DFT results

HSE06-D3(BJ)//r²SCAN+rVV10 with a ωB97M-V cluster correction run on amorphous SiO2 surface bearing 1.4 free OH groups per square nanometer, etch step (*O)2SiF2 + HF(g) → (*O)SiF3 + *OH (HF breaking the Si-O back bond; once the site has reacted with 1 HF), Si site with initial bond lengths Si-F 1.58, 1.58 Å and Si-O 1.59, 1.60 Å, breaking the 1.60 Å bond, 1.45 nm² cell (remark: not checked against measurements; one patch of a glass that a learned potential made; one site of one small amorphous model; the surface is metastable, as it has a lower form) finished: pre-reaction adsorption energy (negative = favorable) = -0.43 eV, reaction energy from separated reactants to product = -0.37 eV